## 4H-SiC (P63mc), Cl on C's site next to P on C's site, 4H polytype, charge -1, spin 1/2, on the hexagonal site of C and the quasi-cubic site of C, about C1 symmetry, nucleus: Cl with 2 Si at 2.13 to 2.38 Å, part of the defect, 2.38 Å from the atom with the most spin
PBEsol on HSE06 geometries results
remark: probably depends on the cell's size; the isotropic part lacks core polarization; in a test radical the isotropic part was over 25% off the all-electron value
³⁵Cl isotropic hyperfine coupling constant: 26.0 MHz
³⁵Cl dipolar hyperfine constant T (A∥ = a_iso + 2T): 2.38 MHz

## monoclinic O2Zr (No. 14), substitutional chlorine impurity at the oxygen site adjacent to a substitutional scandium impurity at the zirconium site, charge -1, spin 1/2, on the O site with 3 Zr at a mean 2.09 Å, about C1 symmetry, nucleus: Cl with 1 Sc at 2.40 Å, 2 Zr at 2.44 to 2.56 Å and 3 O at 2.69 to 2.74 Å, part of the defect, 2.44 Å from the atom with the most spin
r2SCAN on HSE06 geometries results
remark: the isotropic part lacks core polarization; in a test radical the isotropic part was over 25% off the all-electron value
³⁵Cl isotropic hyperfine coupling constant: -1.39 MHz
³⁵Cl dipolar hyperfine constant T (A∥ = a_iso + 2T): 0.35 MHz

## monoclinic Ga2O3, substitutional chlorine impurity at the oxygen site adjacent to a substitutional nitrogen impurity at the oxygen site, charge +1, spin 1/2, on the O site with 3 Ga at a mean 1.91 Å and the O site with 3 Ga at a mean 1.87 Å, about C1 symmetry, nucleus: Cl with 3 Ga at 2.28 to 2.41 Å, part of the defect, 3.15 Å from the atom with the most spin
r2SCAN on HSE06 geometries results
remark: the isotropic part lacks core polarization; in a test radical the isotropic part was over 25% off the all-electron value
³⁵Cl isotropic hyperfine coupling constant: -0.16 MHz
³⁵Cl dipolar hyperfine constant T (A∥ = a_iso + 2T): 1.40 MHz